Computed values

free-standing HfO2 slab (parent phase: polar orthorhombic Pca21, orientation: (011), cation layers: 8), polar axis: c, adsorbate: O as peroxide, atoms added per face per cell: 3, cell area: 37 Å²
functional: r2SCAN+rVV10
remark: not checked against measurements; includes the effect of the field from its faces' net charge
excess normal force per unit width per face along the 5.22 Å cell edge (positive in tension): -2.49 N/m
excess stress per surface transverse to the 5.22 Å cell edge (positive values tensile): -0.09 N/m
absolute in-plane excess shear stress per surface parallel to the 5.22 Å cell edge: 0.71 N/m